When Re4CoOs2Ir (space group Amm2) is calculated with r²SCAN, the volume is 14 Å³/atom.

We ran DFT (r2SCAN) on LiMnCrO4 (space group Imma) (start: r²SCAN) and found that its band gap of the r2SCAN run from which G0W0 starts is 1.18 eV.

We ran r²SCAN on Mg2NI (space group P21/c) and found that its volume is 23 Å³/atom.

When KReO4 (space group I41/amd) is calculated with r²SCAN, the energy of formation is -2.0 eV/atom. As measured, KReO4 (I41/a) has a formation enthalpy of -1.907 eV/atom (298 K).

When Ho6Lu2N7 (space group Fm-3m) is calculated with r²SCAN (remark: 4f moments left out), the net moment is 0.0 μB/atom.

We ran r²SCAN on PtF4 (space group I41/a) (spin polarization neglected) and found that its calculated least direct gap is 0.36 eV.

When Fe2GaMoO6 (space group Pna21) is calculated with r2SCAN+U, the energy of formation is -1.9 eV/atom.

We ran r2SCAN+rVV10 on CaPtTeO6 (space group P312) and found that its bulk modulus is 120 GPa.

When ScZrZn2 (space group Fm-3m) is calculated with GGA-PBE, the density is 5.94 g/cm³, the energy above competing phases is 24 meV/atom, the cohesive energy is 3.44 eV/atom and the states at Fermi level is 1.01 per eV per atom.

When Cs2Pt2B (space group I4/mmm) is calculated with r²SCAN, the density is 5.80 g/cm³, the energy above competing phases is 496 meV/atom, the cohesive energy is 3.59 eV/atom and the states at Fermi level is 0.45 per eV per atom.

When Ba2BiAcO6 (space group C2/m) is calculated with HSE, the calculated least direct gap is 3.81 eV.

We ran r2SCAN+rVV10 on Lu2MnSe4 (space group Fd-3m) and found that its density is 6.55 g/cm³, its energy above competing phases is 9 meV/atom and its cohesive energy is 5.10 eV/atom.